With the study of a defect (r2SCAN+rVV10, along one configuration coordinate), we obtain for Co on Ga's site in AgGaTeS (Cc) a full width at half maximum of the defect emission at 300 K of 0.19 eV.